Computed values

With PBEsol (partly with r2SCAN force constants) + T-matrix and Boltzmann transport, we obtain for a substitutional O impurity at the C site (O(C)) in 3C-SiC (charge +2, defect conc. 1E20 cm-3, w/o free-carrier scattering) (remark: the same calculation in r2SCAN missed its lab check on dopants that give free carriers; the defect's scattering is probably a little low; may not be converged in the phonon mesh) a lattice thermal conductivity at 300 K (free paths limited by boundaries to 20 nm) of 31.5 W/(m K), a lattice thermal conductivity at 300 K (free paths limited by boundaries to 100 nm) of 74.6 W/(m K) and a lattice thermal conductivity at 300 K (free paths limited by boundaries to 1000 nm) of 143 W/(m K).